First-principles data

[r2SCAN] Cr2CoB2 (P4/mbm): net magnetic moment μ = 0.93 μ_B/atom
[r2SCAN] Sc4TiAu5 (P4/mmm): net magnetic moment μ = 0.15 μ_B/atom
[r2SCAN] FeNi3Pt12 (P4/mmm): net magnetic moment μ = 0.60 μ_B/atom
[r2SCAN] V7Ga (I4/mmm): net magnetic moment μ = 0.00 μ_B/atom
[r2SCAN+U] CoCr3(PO4)6 (P1): net magnetic moment μ = 0.21 μ_B/atom
[r2SCAN] YBi2NpO8 (Cmmm): net magnetic moment μ = 0.00 μ_B/atom
[r2SCAN] EuY3S6 (P21/m): net magnetic moment μ = 0.62 μ_B/atom
[r2SCAN] Co3Ni12Rh (P4/mmm): net magnetic moment μ = 0.99 μ_B/atom
[r2SCAN] VMoNi (P4/nmm): net magnetic moment μ = 0.00 μ_B/atom
[r2SCAN] antiperovskite tetramanganese nitride: net magnetic moment μ = 1.16 μ_B/atom; vs experimental value: saturation moment per atom = 0.2 μB (0 K)
[r2SCAN] V4FeRu3 (Pmmm): net magnetic moment μ = 0.06 μ_B/atom
[r2SCAN] NaSrZn2F8 (I-4): net magnetic moment μ = 0.08 μ_B/atom